First-principles data

We ran GGA-PBEsol on a ruthenium(IV) oxide(100) slab (C2/m, #12) (t_film = 13.8 Å) and found that its surface energy σ is 1.2 J/m^2.

When a HgCsBrI2(110) slab (P21/m, #11) (t_film = 10.2 Å) is calculated with GGA-PBEsol, the VBM depth below vacuum is 6.3 eV.

We ran GGA-PBEsol on Cl substituting for S (site 3 of 4) in CuPbAsS3 (Pmn21) (1 in 12) and found that its total spin magnetic moment of the cell is 0.961 Bohr magnetons and its largest local magnetic moment (spin contribution) is 0.208 Bohr magnetons.

When Au4Ni3La2 (Fmmm, #69) is calculated with r²SCAN, the theoretical density is 12.46 g/cm3, the mean nearest-neighbour (NN) spacing is 2.754 Å, the lattice constant a is 5.340 Å, the cell parameter along the b axis is 9.149 Å, the unit-cell edge length c is 13.54 Å and the mean Au–neighbor distance (11 nearest neighbors) is 2.964 Å.

We ran r²SCAN on a SnRbCl2I(001) slab (P21/m, #11) (t_film = 8.2 Å) (remark: doubtful: the cell's symmetry or starting geometry may have kept it from a lower structure) and found that its theoretical E_g is 2.6 eV.

When the (010) surface of CuHg2InSe4 (Cm) (10.5 Å film) is calculated with HSE, the VBM depth below vacuum is 5.5 eV.

When a Ta2TiSi2(100) slab (P4/mbm, #127) (t_film = 9.9 Å) is calculated with r²SCAN, the mean nearest-neighbour (NN) spacing is 2.514 Å, the geometric slab thickness excluding atomic radii is 8.497 Å and the shortest interatomic distance is 2.410 Å.

We ran GGA-PBEsol on zirconium on the strontium site in Pd6Sr2Ge3 (P31m, #157) (1 of 6 replaced) and found that its density of electronic states g(E) within roughly 0.4 eV on either side of the Fermi level is 0.517 states/eV per atom.